{"formula": "Ca6PdSb2", "sg": "P-62m", "case": "Sn replacing Sb, x_Sn = 16.7%", "xc": "rMS-RPBEl", "N(E) within ~0.4 eV of EF [states/eV per atom]": 0.607}
{"formula": "Y2Rh3Ge", "sg": "R-3m", "case": "La substituting for Y, 1 in 8", "xc": "r²SCAN+SOC", "N(E) within ~0.4 eV of EF [states/eV per atom]": 0.499}
{"formula": "A15 Ti3Ir", "case": "Nb replacing Ti, substitution level 1/24", "xc": "DFT-PBEsol", "N(E) within ~0.4 eV of EF [states/eV per atom]": 1.262}
{"formula": "rock-salt plutonium antimonide", "case": "W replacing Pu, x_W = 12.5%", "xc": "DFT-PBEsol", "N(E) within ~0.4 eV of EF [states/eV per atom]": 3.238, "degree of spin polarisation around EF [%]": 88.96, "total magnetization of the cell [μB]": 36.93, "largest atomic spin magnetic moment [μB]": 5.182}
{"formula": "Cr3Ge", "sg": "Pm-3n", "case": "Pt substituting for Ge, 1 in 8", "xc": "DFT (LDA)", "N(E) within ~0.4 eV of EF [states/eV per atom]": 0.801}
{"formula": "Hf7ZrC3N5", "sg": "P3m1", "case": "O replacing N (site 1 of 5), x_O = 5%", "xc": "DFT-PBEsol", "N(E) within ~0.4 eV of EF [states/eV per atom]": 0.261}
{"formula": "CaYRhPd", "sg": "F-43m", "case": "neutral Pd-on-Ca antisite, 32-atom cell", "xc": "r²SCAN+D3(BJ)", "N(E) within ~0.4 eV of EF [states/eV per atom]": 0.438}
{"formula": "ordered Ta0.5Nb1.5C", "sg": "Pmn21", "case": "neutral Nb vacancy (site 1 of 3), 24-atom supercell", "xc": "mBEEF", "N(E) within ~0.4 eV of EF [states/eV per atom]": 0.498}
{"formula": "Cu3AsS4", "sg": "I-42m", "case": "Li replacing As, substitution level 1/4", "xc": "DFT (r2SCAN)", "N(E) within ~0.4 eV of EF [states/eV per atom]": 0.474}
{"formula": "Ru2CuO6", "sg": "P42/mnm", "case": "neutral H in an interstitial position, 36-atom supercell", "xc": "r²SCAN+D3(BJ)", "N(E) within ~0.4 eV of EF [states/eV per atom]": 0.560}
{"formula": "Pd16AgAu", "sg": "C2/m", "xc": "MS-B86bl", "N(E) within ~0.4 eV of EF [states/eV per atom]": 1.594}
{"formula": "Zr4NiGe", "sg": "I422", "case": "As replacing Ge, substitution level 1/4", "xc": "DFT (r2SCAN)", "N(E) within ~0.4 eV of EF [states/eV per atom]": 1.030}
{"formula": "NiCu3Al2", "sg": "P3m1", "case": "Zn replacing Al (site 1 of 4), x_Zn = 25%", "xc": "r²SCAN+rVV10", "remark": "doubtful: the cells may be in different spin or electronic states, so their differences needn't come from the stated change", "N(E) within ~0.4 eV of EF [states/eV per atom]": 0.465, "total magnetization of the cell [μB]": 0.358}
{"formula": "NiAs-type aluminium arsenide", "case": "Bi replacing Al, x_Bi = 6.25%", "xc": "DFT-PBEsol", "N(E) within ~0.4 eV of EF [states/eV per atom]": 0.257}
{"formula": "TiV2MoN4", "sg": "P3m1", "case": "Ta replacing Mo, substitution level 1/4", "xc": "DFT (r2SCAN)", "N(E) within ~0.4 eV of EF [states/eV per atom]": 0.422}
{"formula": "Ti6Cr2C3N5", "sg": "P1", "xc": "hybrid DFT (HSE06)", "N(E) within ~0.4 eV of EF [states/eV per atom]": 0.172, "degree of spin polarisation around EF [%]": -41.52, "largest atomic spin magnetic moment [μB]": 2.306}
{"formula": "CaMg2La", "sg": "Fm-3m", "xc": "HSEsol", "N(E) within ~0.4 eV of EF [states/eV per atom]": 0.696}
{"formula": "Ti2CoIr3", "sg": "R-3m", "xc": "DFT (r2SCAN)", "N(E) within ~0.4 eV of EF [states/eV per atom]": 1.251}
{"formula": "VRh3", "sg": "P63/mmc", "case": "neutral Rh-on-vanadium antisite, 24-atom supercell", "xc": "hybrid DFT (HSE06)", "N(E) within ~0.4 eV of EF [states/eV per atom]": 0.650}
{"formula": "B2 PtAl", "sg": "Pm-3m", "xc": "DFT (LDA)", "N(E) within ~0.4 eV of EF [states/eV per atom]": 0.339}
{"formula": "MoIr4Cu3Al4", "sg": "C2", "xc": "r²SCAN+SOC", "N(E) within ~0.4 eV of EF [states/eV per atom]": 0.456}
{"formula": "NiSi2", "sg": "Fm-3m", "case": "Ti substituting for Si, 1 in 16", "xc": "rev-vdW-DF2", "N(E) within ~0.4 eV of EF [states/eV per atom]": 0.315}
{"formula": "Sr2Pt4Zn3Ga", "sg": "C222", "xc": "r²SCAN+SOC", "N(E) within ~0.4 eV of EF [states/eV per atom]": 0.327}
{"formula": "Ca2Zn3GaGe4", "sg": "C222", "xc": "r²SCAN-L", "N(E) within ~0.4 eV of EF [states/eV per atom]": 0.214}